Computed values

Calculations on a Ca-on-Ga substitution complexed with a Sn-on-Ga substitution in beta-gallium oxide in C2/m (charge +1, spin 1/2, on the Ga site with 6 O at a mean 2.00 Å and the Ga site with 6 O at a mean 2.00 Å, about C1 symmetry, nucleus: Sn with 6 O at 2.02 to 2.10 Å, part of the defect, 5.03 Å from the atom with the most spin) with PBEsol on HSE06 geometries yield an integrated spin magnetization in the atom's Voronoi volume of 0.000 electrons.
With r2SCAN+rVV10//rev-vdW-DF2, we obtain for the reaction MoF6* → MoF5* + F* on Si-terminated Mo3Si(110) precovered with 3.0 N(CH3)2 per nm² (1.35 nm² cell) (remark: the same calculation in rev-vdW-DF2 missed its lab check on clean surfaces' barriers; the layer rearranges into a higher form than its reference, and a lower one may exist) an Ea from the adsorbed reactant of 0.57 eV and a difference in gas-referenced transition-state energy between the covered and clean surfaces (covered − clean) of -0.39 eV.
With r2SCAN+rVV10 on rescaled rev-vdW-DF2 geometries, we obtain for Ta substituted for a single top-layer Si atom at the Mo/Si-terminated (110) face of the tetragonal phase of MoSi2 (remark: the same calculation in rev-vdW-DF2 missed its lab check on pure metals) a reaction energy ΔE for host + Ta(s) → Ta-substituted host + Si(s) of 0.50 eV and an energy of the impurity at this site relative to the same kind of site 4.5 Å deep (negative means more stable here) of -1.77 eV.
With HISS, we obtain for a Se-on-O substitution in monoclinic zirconia in P2_1/c (O site in a shell of 4 Zr, mean radius 2.21 Å, charge states +6 and +5 with net moments of 0 μB and 1 μB respectively, the +6 state being metastable) (remark: it has rearranged away from the named sites; one charge is never the lowest (negative U); an unsure charge correction; such values missed their lab check) a vertical emission energy for recombination of a conduction band electron with the defect in charge state +6 of 1.40 eV.
With DD-PBE0 on HSE06 geometries, we obtain for a Ga-on-Mg substitution complexed with a Ti-on-Mg substitution in magnesium oxide (MgO) (charge -1, spin 1, about C2v symmetry, nucleus: O with 5 Mg at 2.08 to 2.12 Å and 1 Ti at 2.28 Å, 2.28 Å from the atom with the most spin, mean of 2 alike) an isotropic hyperfine interaction with the oxygen-17 nucleus of 1.00 MHz, a ¹⁷O dipolar hyperfine coupling T (A∥ = a_iso + 2T) of -0.98 MHz, a ¹⁷O quadrupolar coupling constant CQ of -0.45 MHz and an integrated spin magnetization in the atom's Voronoi volume of 0.019 electrons.
With ωB97M-V/SMD//B3LYP-D4, we obtain for the first transition state in the aqueous cleavage of the Si-O bond of Si(OH)3-OAl(OH)3⁻ (a cluster model of a silicate of Al) by HF with H3O⁺ (3 further explicit waters, etchant at 1 mol/L, its parts already together, associative path; at this point: Si-F forms) a bond order (Wiberg) of the nascent Si–F bond of 0.28.
With r2SCAN, we obtain for an O atom (bonded to 3 In; 3.74 Å from the defect) at interstitial H (charge -1; as a hydroxyl; nearest metals In at 2.3 Å, Zn at 2.5 Å, In at 2.5 Å, In at 2.7 Å and Zn at 3.0 Å) in amorphous In-Ga-Zn oxide (In:Ga:Zn = 5:1:3) (remark: not checked against measurements; a learned potential made the glass; metals trap two of the electrons, and in HSE06 such forms are almost never as stable as charge +1; includes a lasting rearrangement of the glass; without the cell's charged background, about 0.2 eV higher per unit of positive charge; with the core hole its sign may differ) an initial-state O 1s core-level binding energy shift relative to the O average in the defect-free film of -0.20 eV and a ΔEB(O 1s, initial state) with respect to the same site in the defect-free cell of -0.04 eV.
Calculations on a B-on-Si substitution complexed with a P-on-Si substitution in disilicon dinitride oxide (Si2N2O) in Cmc2_1 (charge -1, spin 1/2, about C1 symmetry, nucleus: O with 1 Si at 1.63 Å and 1 P at 1.65 Å, 1.65 Å from the atom with the most spin) with HSE06 (remark: this charge is never the stable one) yield a principal component of A(¹⁷O) with the smallest absolute value of -112 MHz, a ¹⁷O principal hyperfine coupling constant (middle by magnitude) of -113 MHz, a largest-magnitude principal value of the ¹⁷O hyperfine tensor of -157 MHz and a core contribution to the ¹⁷O Fermi contact term of 9.88 MHz.
With r2SCAN, we obtain for an O atom (bonded to 1 In, 1 Ga and 1 Zn; 3.70 Å from the defect) at interstitial H (charge +1; as a hydroxyl; nearest metals Zn at 2.6 Å, In at 2.6 Å, Ga at 2.6 Å, In at 2.7 Å and Zn at 2.8 Å) in InGaZnO4 in the amorphous state (remark: such values missed their lab check; a learned potential made the glass; includes a lasting rearrangement of the glass) a NQCC C_Q for ¹⁷O of 4.69 MHz and an EFG asymmetry parameter η of 0.41.
Calculations on the reaction O-H* + O-Mg(OH)* → (O)2Mg* + H2O (condensation; following O-H* + MgCp2 → O-Mg(C5H5)* + CpH and then O-Mg(C5H5)* + H2O → O-Mg(OH)* + CpH; the grafted Mg is bonded to two O and one OH of the surface) on hydroxylated m-HfO2(-111) (2.3 terminal OH nm⁻², 2.3 bridging OH nm⁻²) (simulation cell of area 1.31 nm²) with RPBE//r2SCAN+rVV10 (remark: not checked against measurements) yield an energy of the separated products relative to the initial state of 1.91 eV, a surface reaction energy before desorption of the gaseous product of 0.99 eV and an energy of desorption of the volatile reaction product of 0.92 eV.
With r2SCAN, we obtain for a F-on-C substitution complexed with a C vacancy in 4H-silicon carbide (4H polytype, charge +2, C1 symmetry, atom: the defect's F, with 2 Si as neighbours) an Einstein frequency along the stiffest axis (all other atoms fixed) of 310 cm⁻¹, an Einstein wavenumber along the intermediate principal axis (all other atoms fixed) of 272 cm⁻¹, an Einstein-oscillator wavenumber ν̃_E for one atom vibrating along its axis of smallest force constant in an otherwise rigid lattice of 244 cm⁻¹ and a highest local vibrational mode (LVM) frequency with only this atom allowed to move (96-site supercell, single-k-point sampling) of 305 cm⁻¹.
With r2SCAN+rVV10, we obtain for trimethylgallium (TMG) on pristine NiO(100) (intact molecule, surface coverage 0.73 nm^-2) (remark: not checked against measurements; no Hubbard U) an E_ads (negative for stable adsorption) of -1.64 eV.
Calculations on gaseous ZnHBr (name: bromohydridozinc) with binary-encounter-Bethe (BEB) theory on G0W0 levels//ωB97X-D3(BJ) (remark: not checked against measurements) yield a Maxwell-averaged electron ionisation rate coefficient ⟨σv⟩ at Te = 2 eV of 2.3e-16 m³/s, a Maxwell-averaged electron ionisation rate coefficient ⟨σv⟩ at Te = 3 eV of 1.9e-15 m³/s, a Maxwell-averaged electron ionisation rate coefficient ⟨σv⟩ at Te = 5 eV of 1.2e-14 m³/s and a Maxwell-averaged electron ionisation rate coefficient ⟨σv⟩ at Te = 10 eV of 6e-14 m³/s.
Calculations on an N atom (in a molecule with no bond to the surface; bonded to 2 C and Sn; one of 3 alike) of intact adsorbed Sn(NMe2)4 on (101) surface of α-cristobalite SiO2 bearing 2.4 trimethylsiloxy and 2.4 OH groups per square nanometer (at a coverage of 0.61/nm²) with PBEsol ΔSCF on r2SCAN+rVV10 geometries (remark: not checked against measurements; one of several forms of this termination; at best metastable, as a reacted form is lower) yield a N 1s XPS peak shift in binding energy, referenced to the N site bonded to 2 C and Sn in the gas-phase TDMASn precursor of -0.60 eV.
With PBEsol on r2SCAN+rVV10 geometries, we obtain for B1 MgO in which 1 Mg atoms are replaced by B and 1 more by Li, in 16 formula units (lowest-energy configuration found, zero stress, space group Cm, pseudocubic axes with a ≤ b ≤ c) (remark: not checked against measurements) a site-averaged aa component of the Mg Born effective charge tensor of 1.97 e, a mean Mg BEC along b of 1.97 e, an average c-axis Born charge of magnesium of 1.96 e, a site-averaged aa component of the B Born effective charge tensor of 2.30 e, a mean B BEC along b of 2.30 e and an average c-axis Born charge of boron of 2.32 e.
With r2SCAN+rVV10 with HSE06 band edges, we obtain for an interstitial K atom in 3R-molybdenum disulfide (Δμi = 0 for all elements, relative to the elemental phases) (remark: a lower state may be missing; not converged with the cell's size; not checked against measurements) a formation energy (EF = Eg/2) of 1.02 eV and an equilibrium charge state for a mid-gap Fermi level of 1 e.
Calculations on atomic F adsorbed on Co/Si-terminated CoSi2(110) with rev-vdW-DF2 yield a ΔZPE_ads of 0.05 eV, an adsorbate net charge from Bader charge analysis of -0.87 e, a work function shift on adsorption at 1 adsorbate per 1.21 nm² of 0.15 eV and a highest harmonic vibrational frequency of the adsorbate of 572 cm⁻¹.
With PBE0-D3(BJ)/SMD//B3LYP-D4, we obtain for the oxidation of the Ge–H bond in the SiGe cluster model Ge(SiH3)3–H by H2SO5 in aqueous solution (3 more explicit waters, c(etchant) = 1 mol/L, etchant preassembled, oxidation in one step) (remark: this method missed its lab check) a complexation free energy at 25 °C (reactant complex minus separated reactants) of 37.8 kJ mol⁻¹, a transition-state free energy at 25 °C referenced to infinitely separated reactants (Ge–O and H–O bonds formed, Ge–H and O–O bonds broken, 2 H transferred) of 92.4 kJ mol⁻¹ and a relative Gibbs energy of the post-reaction complex (25 °C, separated reactants as zero) of -359.0 kJ mol⁻¹.
Calculations on an O atom (neighbours Ga at 1.83 Å (which has 4 O), Zn at 1.95 Å (4 O), Zn at 1.95 Å (4 O)) in amorphous InGaZnO_x (In/Ga/Zn molar ratio 1/3/2) (pristine, quenched model 5, 1 eV broadening, energies calibrated against the measured ZnO peak) with r2SCAN with half a core hole (remark: not checked against measurements; a learned potential made the glass) yield an O K-edge XAS peak cross-section (1st of 3 peaks) of 0.98 Mb, a σ_abs at O K-edge peak 2 of 3 of 1.23 Mb and an oxygen K-edge X-ray absorption cross section at peak 3 of 3 of 0.59 Mb.
Calculations on V-O bond breaking by OH⁻(aq) in V2O5 modeled as a VO(OH)2-OVO(OH)2 cluster (explicit solvation by 3 extra waters, 1 molar etchant, hydrolytic mechanism) with ωB97M-V/SMD//B3LYP-D4 (remark: this method missed its lab check; includes the metal's uptake of water; the metal may hold too few waters; forms with a further bridge, which can be much lower, were left out) yield a relative Gibbs energy of the post-reaction complex (25 °C, separated reactants as zero) of -43.5 kJ mol⁻¹.
Calculations on diffusion of the pair of substitutional Ru and a vacancy on Ni sites along the Σ5 (310)[001] symmetric tilt grain boundary in CsCl-type NiAl with PBEsol (remark: not checked against measurements) yield a ΔE_seg (reference: same defect in bulk NiAl, negative = segregation favored) of -0.35 eV.
With r2SCAN, we obtain for an O vacancy in the interface region of SiO2 on Si(001), model 3 (5.7 Å into the amorphous SiO2 from interface 1, total charge 0, reaction: Si-Si + NH3 → Si-NH2 + H-Si) (remark: one path at one site in one model; an end point may not be fully relaxed; may include a change elsewhere in the stack; more than one step, with one saddle converged; the path dips below its start; not checked against measurements) a forward barrier height of 1.11 eV.
With rev-vdW-DF2, we obtain for Pt(PF3)3/Pt(111) (remark: this method missed its lab check; some starts fell apart, so it may be short-lived) a ΔE_form (ref. Pt(s), HF(g), PH3(g), H2(g)) of -7.32 eV.
Calculations on an extra Ti atom in porous organosilicate glass (SiCOH) with two methyl groups to three Si (q = +1, EF = Eg/2 above the VBM, average of the lowest-energy sites of all cells) with HSE06 on r2SCAN geometries (remark: not checked against measurements; the glass is a bond-switching model) yield a solution energy referenced to the isolated Ti atom of -3.14 eV.
Calculations on AlH2(iPr-amd) adsorbed on Al/Cu-terminated η2-CuAl(001) (axes b < c < a) (iPr-amd: N,N'-diisopropylacetamidinate) with detailed balance with unit sticking on r2SCAN+rVV10//rev-vdW-DF2 (remark: the same calculation in rev-vdW-DF2 missed its lab check on binding energies) yield a log10 of the desorption rate constant in s⁻¹ at 200 °C of -6.2, a log10 of the desorption rate constant in s⁻¹ at 300 °C of -1.7 and a log10 of the desorption rate constant in s⁻¹ at 400 °C of 1.5.
Calculations on the one-electron reduction of aqueous [Ce(C5H7O2)(H2O)6]³⁺ to [Ce(C5H7O2)(H2O)6]²⁺ (ligand, in any protonation state: acetylacetonate) with ωB97M-V/SMD//B3LYP-D4 with 12 explicit outer waters (remark: the method's mean absolute error on like measurements is 0.19 V) yield a standard reduction potential vs. SHE of 1.70 V.
With r2SCAN, we obtain for an additional tin atom in the amorphous Ti38B25N37 matrix (relaxed from the largest voids, site-averaged) (remark: a learned potential made the glass) a QTAIM charge of Sn at the saddle point of the hop with the smallest migration barrier of 0.15 e, an atoms-in-molecules (AIM) volume of Sn at the saddle of the easiest diffusion jump of 22.3 Å^3, a magnetic moment of Sn at the easiest hop's saddle of 0 Bohr magnetons and a dNN(Sn) at the saddle point of the lowest-barrier hop of 2.27 Å.
With ωB97M-V/C-PCM//B3LYP-D4, we obtain for the Br2-induced oxidation in water of the Al–P linkage in an Al(OH)2(H2O)–PH2 cluster representing AlP (1 M etchant, +3 explicit H2O, multi-step oxidation) (remark: this method missed its lab check; no saddle was found, so a constrained structure stands in for it; in ωB97M-V/SMD it lies below a neighboring minimum, so is no barrier from that side; includes the metal's uptake of water; the metal may hold too few waters) a G_rel(TS1), separated-reactant reference, P–Br formation and Br–Br cleavage, 25 °C of -5.2 kJ mol⁻¹ and a ΔG of TS2 vs. separated reactants (Al–P cleavage, 25 °C) of -206.3 kJ mol⁻¹.
With optB86b-vdW, we obtain for a 5-layer stack of H-MoTe2 in AbA CaC AbA CaC AbA stacking (bottom-up stacking notation, uppercase anions) (remark: not checked against measurements; sensitive to the choice of valence shells) an interlayer binding energy per interface of 24.92 meV/Å^2.
Calculations on one impact of a neutral 25 eV He atom on clean W(100) surface (normally incident, aimed 0.55 Å from a top-layer W atom and 1.49 Å from one 1.5 Å deep, substrate temperature 0 K, depths relative to the highest substrate atom, negative above it) with r2SCAN molecular dynamics (remark: one trajectory, not a mean) yield a net potential-energy increase ΔEp after 0.4 fs of 0.03 eV, a net potential-energy increase ΔEp after 2.2 fs of 0.10 eV, a net potential-energy increase ΔEp after 4.1 fs of 0.27 eV, a net potential-energy increase ΔEp after 6 fs of 1.29 eV, a net potential-energy increase ΔEp after 8.5 fs of 18.53 eV and a net potential-energy increase ΔEp after 11.1 fs of 3.21 eV.
With HSE06 ΔSCF on r2SCAN+rVV10 geometries, we obtain for an N atom (in C16H40N4Ta, which has no bond to the surface; bonded to C and Ta) of reacted Ta(NtBu)(NEt2)3 (turned into C16H40N4Ta (with H from the slab, with no bond to the surface)) on (0001)-oriented β-Si3N4 with surface concentrations of 6.0 × 10¹⁴ OH/cm² and 6.0 × 10¹⁴ NH/cm² (at a coverage of 0.67/nm²) (remark: not checked against measurements; the surface is metastable, as it has a lower form; other products may be lower) a core-level N 1s binding-energy shift (relative to N bonded to C and Ta in gaseous Ta(NtBu)(NEt2)3) of 1.32 eV.
With transition-state theory on r2SCAN+rVV10, we obtain for isolated Pd(ads) at step B (triangular microfacet) of Zn(0001) (remark: this method missed its lab check on barriers; the adatom is metastable, as it's lower once it enters or rearranges the surface; the prefactor is assumed, and may be tenfold off; only a scale, as the barrier is under 3 kT) a single-path hop rate of a step-attached adatom along the step foot at 400 °C of 1.6e+11 s⁻¹.